DFT results

Calculations on an isolated sheet of MoTe2 (2L, θ = 180°, Te atop Mo) with HSE06@PBE yield a VBM depth below vacuum of 4.90 eV.